DFT results

Compound  System  Functional  Remark  Result
SiO<sub>2</sub>(101) (α-cristobalite, 4.9 single silanols/nm²)  band of the bend of OH bonded to Si (mixed with the Si-O stretch of OH bonded to Si; motion of the slab's own bonds; the higher in wavenumber of 2 such; 2 modes per cell) at the reacting site before the step Al-O-H* + HfCl4 → Al-O-HfCl3* + HCl (earlier: AlMe3 monomer binds at O-H and loses Me as CH4, then H2O replaces the grafted group's Me with OH, releasing CH4 (twice)), 1.6 nm² cell  r2SCAN+rVV10  not checked against measurements  IR band intensity per simulation cell (electric field along the surface normal) 7.3 km/mol
(0001) face of beta-Si<sub>3</sub>N<sub>4</sub> carrying 6.0 NH<sub>2</sub> sites and 6.0 NH sites per nm²  band of the twist of CH2 bonded to two C (mixed with the bend of NH bonded to two Si; the lower in wavenumber of 2 such; one mode per cell) at the reacting site after the step Ru(chd)(CO)3 → Ru(chd)(CO)2* + CO (chd = 1,3-cyclohexadiene), 1.5 nm² cell  rev-vdW-DF2  not checked against measurements; the product may have lower forms  IR band intensity per simulation cell (electric field along the surface normal) 0.3 km/mol
bare Ge(100), with buckled dimers (p(2×2))  band of the Mo-Cl stretch of Cl bonded to Mo (one mode per cell) at the reacting site before the step MoO2Cl* → MoO2* + Cl* (earlier: MoO2Cl2 dissociates at its bond to Cl), 1.3 nm² cell  r2SCAN+rVV10  not checked against measurements  IR band intensity per simulation cell (electric field along the surface normal) 44 km/mol
bare MgO(100)  band of the symmetric Si-C stretch of CH3 bonded to Si (mixed with the Si-C stretch of CH3 bonded to Mg and Si; one mode per cell) at the reacting site after the step SiMe3(NMe2) → SiMe3* + NMe2*, 1.4 nm² cell  HSE06-D3(BJ)  not checked against measurements; the product may have lower forms  IR band intensity per simulation cell (electric field along the surface normal) 0.7 km/mol
Mo(110) with no preadsorbed species  band of the symmetric N-C stretch of CH3 bonded to N (one mode per cell) at the reacting site after the step SiMe3(NMe2) → SiMe3* + NMe2*, 1.1 nm² cell  GGA-PBEsol  not checked against measurements; the product may have lower forms  IR band intensity per simulation cell (electric field along the surface normal) 4.8 km/mol
amorphous HfO<sub>2</sub> surface model (OH coverage = 6.7 nm⁻²)  band of the Hf-O stretch of OH bonded to two Hf (one mode per cell) at the reacting site before the step O-H* + O-HfCl3* → (O)2HfCl2* + HCl (earlier: HfCl4 binds at O-H and loses Cl as HCl), 1.2 nm² cell  rev-vdW-DF2  not checked against measurements; one small patch, and a learned potential made the glass; less sure, as it couples to atoms that were held  IR band intensity per simulation cell (electric field along the surface normal) 3.2 km/mol
(2×1) reconstruction of clean Si(001)  band of the wag of AsH2 bonded to Si (mixed with the antisymmetric Si-C stretch of CH bonded to three Si; skeletal bend at CH bonded to three Si; one mode per cell) at the reacting site after the step AsH3(g) → AsH2* + H* (at the two atoms of one dimer (bare Si and bare C)), 2.4 nm² cell  r2SCAN+rVV10  not checked against measurements; the product may have lower forms; less sure, as it couples to atoms that were held  IR band intensity per simulation cell (electric field along the surface normal) 0.2 km/mol
hydroxylated α-Al2O3(0001), with 15.3 bridging OH per nm²  band of the O-H stretch of weakly hydrogen-bonded OH bonded to two Al (2 modes per cell) at the reacting site before the step O-H* + O-HfCl3* → (O)2HfCl2* + HCl (earlier: HfCl4 binds at O-H and loses Cl as HCl), 1.4 nm² cell  rev-vdW-DF2  not checked against measurements  IR band intensity per simulation cell (electric field along the surface normal) 180 km/mol
amorphous InGaZnO<sub>4</sub> surface model (OH coverage = 6.9 nm⁻²)  band of the torsion of CH3 bonded to C (2 modes per cell) at the reacting site before the step O-H* + O-SiH2(NHtBu)* → (O)2SiH2* + tBuNH2 (earlier: SiH2(NHtBu)2 binds at O-H and loses NHtBu as tBuNH2), 1.2 nm² cell  GGA-PBEsol  not checked against measurements; one small patch, and a learned potential made the glass  IR band intensity per simulation cell (electric field along the surface normal) 0.4 km/mol
fully OH-covered Si-face 4H-SiC(0001) surface (one OH on each surface Si)  band of the torsion of OH bonded to Si (mixed with the bend of OH bonded to Hf and Si; one mode per cell) at the reacting site after the step O-H* + HfCl4 → O-HfCl3* + HCl, 1.0 nm² cell  GGA-PBEsol  not checked against measurements; an idealized termination; the product may have lower forms; rough, from few k-points  IR band intensity per simulation cell (sum over both field directions parallel to the surface) 57 km/mol
Al(111) with no preadsorbed species  band of the wag of CH2 bonded to C and Ru (2 modes per cell) at the reacting site after the step Ru(dmbd)(CO)3 → Ru(dmbd)(CO)2* + CO* (dmbd = 2,3-dimethylbutadiene), 1.1 nm² cell  rev-vdW-DF2  not checked against measurements; the product may have lower forms  IR band intensity per simulation cell (electric field along the surface normal) 0.6 km/mol
Ru(0001) with no preadsorbed species  band of the in-plane vibration of H bonded to three Ru (the higher in wavenumber of 2 such; one mode per cell) at the reacting site after the step EtSH → SEt* + H* (EtSH dissociates at a bond to H), 1.0 nm² cell  GGA-PBEsol  not checked against measurements; the product may have lower forms  IR band intensity per simulation cell (electric field along the surface normal) 0.6 km/mol